DFT results

## triclinic WFeMn₂O₆ [P1], 300 K
r2SCAN+U results
third- to second-order force ratio F_3/F_2 in percent at classical thermal displacements: 18
4ph percentage of the scattering rate of heat-carrying modes: 8
off-diagonal contribution to lattice thermal conductivity in percent: 14

## tetragonal Pd₂₁Ge₈ [I4₁/a], 300 K
DFT-r2SCAN results
third- to second-order force ratio F_3/F_2 in percent at classical thermal displacements: 21
4ph percentage of the scattering rate of heat-carrying modes: 17
off-diagonal contribution to lattice thermal conductivity in percent: 65

## BaPr2CuO5 [P4/mbm], at 600 K
DFT-r2SCAN results
third- to second-order force ratio F_3/F_2 in percent at classical thermal displacements: 21
4ph percentage of the scattering rate of heat-carrying modes: 16
off-diagonal contribution to lattice thermal conductivity in percent: 29

## orthorhombic CdTmCsTe₃ [Cmcm], 300 K
r2SCAN+rVV10 results
third- to second-order force ratio F_3/F_2 in percent at classical thermal displacements: 22
4ph percentage of the scattering rate of heat-carrying modes: 13
off-diagonal contribution to lattice thermal conductivity in percent: 7